Calculated properties

SnAl₂Rb₂Si (P4mm) by DFT-r2SCAN → Re(ε) at 633 nm 15, imaginary dielectric function ε_2(633 nm) 7.1
CaMg4Ge3 (P4/mmm) by DFT-r2SCAN → Re(ε) at 633 nm 21, imaginary dielectric function ε_2(633 nm) 16
Ni₁₂Dy₂P₇ (P6̄) by DFT-r2SCAN → Re(ε) at 633 nm -0.06, imaginary dielectric function ε_2(633 nm) 15
ZnCuY (C2/m) by DFT-r2SCAN → Re(ε) at 633 nm -7.9, imaginary dielectric function ε_2(633 nm) 13
SrCo2In9 (P6/mmm) by DFT-r2SCAN → Re(ε) at 633 nm -2.3, imaginary dielectric function ε_2(633 nm) 30
Co₆MoV (P4/mmm) by DFT-r2SCAN → Re(ε) at 633 nm -4.2, imaginary dielectric function ε_2(633 nm) 52
YNi2Al2 (I4/mmm) by DFT-r2SCAN → Re(ε) at 633 nm -6.6, imaginary dielectric function ε_2(633 nm) 11
Au₂PdLa₈ (C2/m) by DFT-r2SCAN → Re(ε) at 633 nm -12, imaginary dielectric function ε_2(633 nm) 22
AuAgZr₂ (P4mm) by DFT-r2SCAN → Re(ε) at 633 nm 10, imaginary dielectric function ε_2(633 nm) 26
InAuHf₄ (P4/mmm) by DFT-r2SCAN → Re(ε) at 633 nm 6.9, imaginary dielectric function ε_2(633 nm) 25
Y2Rh3ZnGa4 (P-4m2) by DFT-r2SCAN → Re(ε) at 633 nm -7.7, imaginary dielectric function ε_2(633 nm) 12
ordered Ba₀.₅Ca₀.₅Sb₂ (Pm) by r2SCAN+rVV10 → Re(ε) at 633 nm 12, imaginary dielectric function ε_2(633 nm) 16
NiHfSi (Pnma) by DFT-r2SCAN → Re(ε) at 633 nm 2.4, imaginary dielectric function ε_2(633 nm) 23
CaYNi4Si4 (P4/mmm) by DFT-r2SCAN → Re(ε) at 633 nm -3.2, imaginary dielectric function ε_2(633 nm) 8.9
VP₃ (Imm2) by DFT-r2SCAN → Re(ε) at 633 nm 23, imaginary dielectric function ε_2(633 nm) 15
La4NiZn3 (P4/mmm) by DFT-r2SCAN → Re(ε) at 633 nm -3.1, imaginary dielectric function ε_2(633 nm) 21
Ga₂Zn₂Hf (Cmcm) by DFT-r2SCAN → Re(ε) at 633 nm 2.3, imaginary dielectric function ε_2(633 nm) 24
ThB₃H₁₂ (Fm3̄c) by DFT-r2SCAN → Re(ε) at 633 nm 0.07, imaginary dielectric function ε_2(633 nm) 0.13
Mo₂WNbB₄ (Amm2) by DFT-r2SCAN → Re(ε) at 633 nm -3.4, imaginary dielectric function ε_2(633 nm) 18
FeZrSi (P4/nmm) by DFT-r2SCAN → Re(ε) at 633 nm -0.13, imaginary dielectric function ε_2(633 nm) 19
Y2Ir3Pd2B4 (Fmmm) by DFT-r2SCAN → Re(ε) at 633 nm 0.92, imaginary dielectric function ε_2(633 nm) 18
La₅B₂N₆ (C2/m) by DFT-r2SCAN → Re(ε) at 633 nm 6.5, imaginary dielectric function ε_2(633 nm) 2.9
In₂Cu₃Pd₄ (C2/m) by DFT-r2SCAN → Re(ε) at 633 nm -10, imaginary dielectric function ε_2(633 nm) 12
Ni₂Ti₄P₃ (Amm2) by DFT-r2SCAN → Re(ε) at 633 nm 1.6, imaginary dielectric function ε_2(633 nm) 19
RhIrPd2 (R3m) by DFT-r2SCAN → Re(ε) at 633 nm -21, imaginary dielectric function ε_2(633 nm) 30
Ti2Co2Zn (P4/mbm) by DFT-r2SCAN → Re(ε) at 633 nm 3.8, imaginary dielectric function ε_2(633 nm) 27
Cs2HgGaI3 (Immm) by r2SCAN+rVV10 → Re(ε) at 633 nm 3.3, imaginary dielectric function ε_2(633 nm) 1.2
In₅MgSc₂ (Amm2) by DFT-r2SCAN → Re(ε) at 633 nm -10, imaginary dielectric function ε_2(633 nm) 29
Co₂CsS₂ (I4/mmm) by DFT-r2SCAN → Re(ε) at 633 nm 7.8, imaginary dielectric function ε_2(633 nm) 3.6
GaMgLa (Pnma) by DFT-r2SCAN → Re(ε) at 633 nm -0.25, imaginary dielectric function ε_2(633 nm) 22
Al₅V₄ (I4/mmm) by DFT-r2SCAN → Re(ε) at 633 nm 15, imaginary dielectric function ε_2(633 nm) 25
Ga₂Pd₈Te (C2/m) by DFT-r2SCAN → Re(ε) at 633 nm -3.6, imaginary dielectric function ε_2(633 nm) 18